First-principles data

Task: estimate the r²SCAN result for the $\mathrm{Sb_{Si}}$ defect (site 1 of 3) in TaSi$_3$C$_2$Ge$_2$ in Cm (1 in 9).
Answer: average DOS within approximately ±0.4 eV of the Fermi level 0.185 states/eV per atom

Q: What does r²SCAN give for Al$_4$Sb$_3$N in P-43m?
A: The average DOS within approximately ±0.4 eV of the Fermi level is 0.299 states/eV per atom.

Task: estimate the r²SCAN result for Hf$_3$CN$_2$ in P2/m.
Answer: average DOS within approximately ±0.4 eV of the Fermi level 0.244 states/eV per atom

Task: estimate the GGA-PBE result for Li$_4$Fe$_4$S$_4$TeSe$_3$ in P3m1.
Answer: average DOS within approximately ±0.4 eV of the Fermi level 0.784 states/eV per atom and mixing energy relative to LiFeSSe and LiFeSTe in the P3m1 structure -7.195 meV atom⁻¹

Task: estimate the GFN1-xTB (tight binding) result for a neutral Nb interstitial in Nb2W2S7Se in P3m1 (36-atom cell) (remark: doubtful: the average over energy may be far from the value at the Fermi level itself, and can even change the other way).
Answer: average DOS within approximately ±0.4 eV of the Fermi level 0.663 states/eV per atom

Q: What does GGA-PBE give for WV$_3$O$_8$ in Pmmm?
A: The average DOS within approximately ±0.4 eV of the Fermi level is 0.512 states/eV per atom, the spin polarisation in the vicinity of the Fermi level is 72.20 % and the largest single-site spin moment (m$_{max}$) is 1.552 Bohr magnetons.

Task: estimate the WC result for the $\mathrm{In_{Bi}}$ defect (site 2 of 3) in platinum dibismuthide in P31m (1 in 18).
Answer: average DOS within approximately ±0.4 eV of the Fermi level 0.413 states/eV per atom

Q: What does GGA-PBE give for the $\mathrm{Nb_{Ti}}$ defect in Hf$_2$Ti$_2$C$_3$N in R-3m (1 in 8)?
A: The average DOS within approximately ±0.4 eV of the Fermi level is 0.185 states/eV per atom.

Q: What does DFT-LDA give for a substitutional vanadium impurity at the titanium site in TiMo$_3$Al$_3$ in R3 (1 in 5)?
A: The average DOS within approximately ±0.4 eV of the Fermi level is 0.774 states/eV per atom.

Task: estimate the r2SCAN+SOC result for a two-dimensional structure of Hf$_2$ZrNb$_2$S$_{10}$.
Answer: average DOS within approximately ±0.4 eV of the Fermi level 0.292 states/eV per atom

Task: estimate the optB88-vdW result for the $\mathrm{Sb_{Ti}}$ defect in TiSnSe$_4$ in P-3m1 (1 in 4).
Answer: average DOS within approximately ±0.4 eV of the Fermi level 0.232 states/eV per atom

Q: What does DFT-LDA give for the $\mathrm{V_{Nb}}^{0}$ defect in YNbB$_4$ in Pmmm (24-atom cell)?
A: The average DOS within approximately ±0.4 eV of the Fermi level is 0.229 states/eV per atom.